First-principles data

ordered W₀.₅Mo₀.₅S₂, 2D sheet, on the lattice of WMoSe4
functional: DFT-HSE06
calculated direct band gap: 1.870 eV

ordered Sc₀.₇₅Al₀.₂₅N (C2/m, no. 12)
functional: DFT-r2SCAN
calculated direct band gap: 1.729 eV